La₅YAl₆ intermetallic (Immm) by DFT-r2SCAN → shortest Y–Al bond length 3.12 Å, shortest La–Al bond length 3.21 Å